First-principles data

Compound & Symmetry & Functional & Result \\
\hline
InNbTi6 & Pm-3, No. 200 & r²SCAN & net spin moment 0.00 Bohr magnetons per atom \\
MgCr2S4 & Fd-3m & r²SCAN & modulus of elasticity in shear 35.8 GPa; Young's modulus E 94.6 GPa; Poisson's ratio 0.32; density 3.23 g/cm³; bulk modulus −V(∂P/∂V) 88.4 GPa; A^U 0.72 \\
monoclinic BaMo2O9Te & - & r²SCAN & B/G ratio 1.90; longitudinal speed of sound 4.23 km/s; transverse speed of sound 2.35 km/s; vm 2.62 km/s; Debye temperature TD 322 K; minimum lattice thermal conductivity κ_min 0.85 W/m·K \\
Ba6I5In & C2/m, No. 12 & r2SCAN+rVV10 & NN Ba–In separation 3.36 Å; NN Ba–I separation 3.52 Å \\
La2CoRu3Ga4 & P-4m2 & r²SCAN & atomic volume 18.5 Å³/atom \\
TlBi2Cl7 & P-1 & r2SCAN+rVV10 & atomic volume 28.5 Å³/atom \\
CoGa5Ti & P4/mmm, No. 123 & r²SCAN & Drude plasma energy ħΩ_p 4.81 eV; Fermi-surface rms average of vF 6.11 ×10⁵ m/s; bulk resistivity × electron mean free path 13.5 ×10⁻¹⁶ Ω m²; lowest Drude plasma frequency 3.64 eV; highest plasma frequency ωp in any direction 5.30 eV; figure of merit ρλ along the optimal transport axis 11.4 ×10⁻¹⁶ Ω m² \\
K3Eu(PO4)2 & P21/m & r²SCAN & stiffness coefficient c46 0.6 GPa \\
AlCo2Y2 & Immm, No. 71 & r²SCAN & atomic volume 19.1 Å³/atom \\
CuS2Ta & P6_3mc, No. 186 & r²SCAN & Cu 3d contribution to N(EF) in states per eV per Cu atom 0.006; Ta 5d contribution to N(EF) in states per eV per Ta atom 0.046; S 3p contribution to N(EF) in states per eV per S atom 0.006 \\
Ni2SbSc6 & Immm, No. 71 & r²SCAN & average Bader volume of Sc 15.4 Å³; average Bader volume of Ni 26.3 Å³; average Bader volume of Sb 40.2 Å³ \\
AlNbZr2 & Cmcm, No. 63 & r²SCAN & EFG tensor eigenvalue Vzz for Zr 3.93 ×10²¹ V/m²; zirconium electric field gradient (EFG) asymmetry parameter 0.28; magnitude of e²qQ/h at the Zr site 16.7 MHz; highest-frequency Zr NQR line 4.94 MHz; EFG tensor eigenvalue Vzz for Nb -2.27 ×10²¹ V/m²; niobium electric field gradient (EFG) asymmetry parameter 0.34 \\
GeMn2 & I4/mmm, No. 139 & r²SCAN & d(log moment)/d(log volume) 0.89; bulk modulus −V(∂P/∂V) 84.0 GPa \\
PtSe2 & Pbca, No. 61 & r2SCAN+rVV10 & stiffness coefficient c44 0.5 GPa; stiffness coefficient c55 5.1 GPa; stiffness coefficient c66 65.7 GPa \\
Al3Ca2Pt2 & C2/m, No. 12 & r²SCAN & Ca 3d contribution to N(EF) in states per eV per Ca atom 0.28; Pt 5d contribution to N(EF) in states per eV per Pt atom 0.13; Al 3p contribution to N(EF) in states per eV per Al atom 0.33 \\
SrRh3C & Pm-3m & r²SCAN & net spin moment 0.11 Bohr magnetons per atom \\
As2Na8Se & C2/m, No. 12 & r2SCAN+rVV10 shifted to the HSE06 gap & index of refraction for b-polarized light (589 nm) 2.69; n at 589 nm along the indicatrix axis 5° from the crystallographic c axis 2.81; refractive index at 589 nm nearly normal to the bc plane 2.94 \\
C2InNb4Zn & P-6m2, No. 187 & r²SCAN & Re(ε) at 633 nm 5.2; imaginary permittivity ε″ at 633 nm 17 \\
PtHg2 & P4/mmm & r²SCAN & ρλ along the worst axis 17.8 ×10⁻¹⁶ Ω m² \\
CsSbSe2 & P2_1/c, No. 14 & r2SCAN+rVV10 & incompressibility 19 GPa \\
Ba3BiPd8 & R3m, No. 160 & r²SCAN & number of electrons in occupied 5p states per Ba atom 5.9; mean energy of the filled barium 5p states measured from the Fermi level -13.37 eV; number of electrons in occupied 4d states per Pd atom 9.5; mean energy of the filled palladium 4d states measured from the Fermi level -2.39 eV; number of electrons in occupied 6s states per Bi atom 1.8; mean energy of the filled bismuth 6s states measured from the Fermi level -11.02 eV \\
C9H8O4S & P-1, No. 2 & r2SCAN+rVV10 & EFG tensor eigenvalue Vzz for S -23.3 ×10²¹ V/m²; sulfur electric field gradient (EFG) asymmetry parameter 0.84; magnitude of e²qQ/h at the S site 39.1 MHz; highest-frequency S NQR line 21.8 MHz \\
La3NiSn3 & C2/m & r²SCAN & net spin magnetisation including spin-orbit coupling 0.97 μB per formula unit \\
Ca2Cu3PdSn4 & P-4m2, No. 115 & r²SCAN & average Bader volume of Ca 15.1 Å³; average Bader volume of Pd 23.1 Å³; average Bader volume of Cu 18.5 Å³; average Bader volume of Sn 26.4 Å³ \\
Pd2ScZn & Fm-3m, No. 225 & r²SCAN & incompressibility 136 GPa \\
Pt2Se6Sn & C2/m, No. 12 & r2SCAN+rVV10 & average Bader charge of Pt 0.19 e; average Bader charge of Sn 1.34 e; average Bader charge of Se -0.28 e \\
Co2PdPt2 & C2/m, No. 12 & r²SCAN & DOS(EF) (with SOC) 0.76 per eV per atom \\
MoO6V2 & P4_2/mnm, No. 136 & HSE06 & highest V on-site moment magnitude within atom-centered spheres 1.14 μB; highest Mo on-site moment magnitude within atom-centered spheres 0.78 μB \\
AlGa7 & Fm-3m, No. 225 & r²SCAN & unscreened free-electron (Drude) plasma energy 11.42 eV; lowest plasmon energy 13.92 eV; quasi-static Q_LSPR (−ε1/ε2) at 633 nm 4.2; solar-weighted absorptance of an optically thick sample 6 %; visible transmittance T_vis at a film thickness of 10 nm 8 %; mean imaginary dielectric constant ε₂ due to interband transitions at wavelengths of 800 to 2500 nm 81 \\
Ga2Pt2RhSnY3 & Amm2, No. 38 & r²SCAN & wavelength of the reflectance dip 710 nm; dip reflectivity R_dip 40 % \\
La10Au3As8O10 & I4/m & r²SCAN & average Bader volume of La 20.4 Å³; average Bader volume of Au 26.3 Å³; average Bader volume of As 27.5 Å³; average Bader volume of O 15.4 Å³ \\
K2TiO2Se & C2/c & r²SCAN & hole effective mass along the b axis 1.1 m₀; hole effective mass at 3° from the c axis 1.6 m₀ \\